tetragonal Sc3S4 in No. 139 (-1.6% biaxial strain in the (100) plane) was studied in PBEsol, where its volume equals 18.4 Å³/atom. ZnAlAsSe in R3m was studied in PBEsol, where its elastic constant C13 equals 38.13 GPa, its elastic constant C33 equals 129.9 GPa, its elastic constant C44 equals 29.99 GPa, its Poisson's ratio (Hill average) equals 0.285, its longitudinal speed of sound in a polycrystal equals 5.020 km/s and its transverse speed of sound in a polycrystal equals 2.750 km/s. Within PBEsol, trigonal CaAg2Se2 in No. 164 is found to have a hole mass (harmonic mean over directions) of 0.197 m_e, a shear modulus (Hill average) of 24.23 GPa, a Young's modulus (Hill average) of 64.18 GPa, an elastic constant C11 of 96.37 GPa and an elastic constant C12 of 48.07 GPa. Within r2SCAN, trigonal PbGeSi4 in No. 156 is found to have a density of states within about 0.4 eV of the Fermi level of 0.123 states/eV per atom. Within mBEEF, tetragonal Pb3ZrTi2O9 in No. 99 is found to have a mean electron mass of 1.09 m_e. MgCuZn2Se4 in I-42m was studied in PBEsol, where its volume equals 22.6 Å³/atom. Within HSE03+SOC, BaAu2As2 in P21/m is found to have a volume of 23.0 Å³/atom. Within r2SCAN+D3(BJ), Pt2S3Te in P3m1 is found to have a lattice constant a of 3.669 Å, a lattice constant c of 10.30 Å, a density of 8.489 g/cm³ and a mean distance to the nearest neighbour of 2.458 Å.